1. ScTiCuGa (No. 216): r2SCAN net magnetic moment 0.0 μB per atom
2. Ti4CoIr (No. 123): r2SCAN net magnetic moment 0.0 μB per atom